Computed values

HSE06 on r2SCAN geometries predicts that an O atom (bonded to 3 Ga; 1.54 Å from the defect) at interstitial H (charge -1; as a hydroxyl; nearest metals Ga at 2.5 Å, Ga at 2.5 Å, Ga at 2.6 Å, Ga at 2.6 Å and Ga at 2.9 Å) in In-Ga-O in the amorphous phase (In:Ga at. ratio 1:5) (remark: such values missed their lab check; a learned potential made the glass; metals trap two of the electrons, and in HSE06 such forms are almost never as stable as charge +1; includes a lasting rearrangement of the glass) has a ¹⁷O quadrupole coupling constant (C_Q) of 3.42 MHz.
rev-vdW-DF2 gives the Ir(acac)(CO)₂* → Ir(acac)(CO)* + CO* step on Ir(111) with 3.7 NH per 100 Å² preadsorbed (1.61 nm² cell, acac: acetylacetonate) (remark: the layer has a lower arrangement that the search missed; the search may have missed a lower arrangement of the layer) a d(Ir–C) at the transition state for the bond being cleaved of 2.93 Å, an absolute value of the transition-state imaginary frequency, frozen slab of 46 cm-1, a q_ads(TS), net Bader charge of -0.35 e and a ZPE correction to Ea,fwd of -0.02 eV.